Calculated properties

a-InGaZnO (In:Ga:Zn = 4:2:3), 96 O atoms, pristine structure from quench run 6
functional: r2SCAN
remark: such values missed their lab check; a learned potential made the glass
¹⁷O C_Q magnitude averaged over all sites: 3.50 MHz
average magnitude of C_Q(¹⁷O) for the 46 O atoms bonded to 3 metals: 4.69 MHz
average magnitude of C_Q(¹⁷O) for the 49 O atoms bonded to 4 metals: 2.40 MHz

amorphous In-Ga mixed oxide with a molar In-to-Ga ratio of 1:1, 108 O atoms, pristine structure from quench run 4
functional: LAK on r²SCAN geometries
remark: such values missed their lab check; a learned potential made the glass
¹⁷O C_Q magnitude averaged over all sites: 4.12 MHz
average magnitude of C_Q(¹⁷O) for the 75 O atoms bonded to 3 metals: 4.75 MHz
average magnitude of C_Q(¹⁷O) for the 31 O atoms bonded to 4 metals: 2.53 MHz

a-InGaZnO (In:Ga:Zn = 1:3:2), 96 O atoms, pristine structure from quench run 7
functional: r2SCAN
remark: such values missed their lab check; a learned potential made the glass
¹⁷O C_Q magnitude averaged over all sites: 4.27 MHz
average magnitude of C_Q(¹⁷O) for the 70 O atoms bonded to 3 metals: 4.94 MHz
average magnitude of C_Q(¹⁷O) for the 25 O atoms bonded to 4 metals: 2.34 MHz

amorphous In-Ga-Zn oxide (In:Ga:Zn = 2:2:1), 98 O atoms, defect-free, quenched sample 2
functional: r²SCAN with semicore states
remark: such values missed their lab check; a learned potential made the glass
¹⁷O C_Q magnitude averaged over all sites: 4.06 MHz
average magnitude of C_Q(¹⁷O) for the 65 O atoms bonded to 3 metals: 4.86 MHz
average magnitude of C_Q(¹⁷O) for the 31 O atoms bonded to 4 metals: 2.50 MHz